According to r2SCAN (on a learned potential's structures, which DFT didn't relax again where its forces were small, with any size correction from that potential's own relaxations), fergusonite PrNbO4 has a copper interstitial migration energy along the most favorable pathway of 0.541 eV.